Calculated properties

1. YMg2Zn (F-43m): DFT (r2SCAN) Fermi-level DOS projected onto Y 4d orbitals (per eV per Y atom) 0.88, Fermi-level DOS projected onto Zn 3d orbitals (per eV per Zn atom) 0.011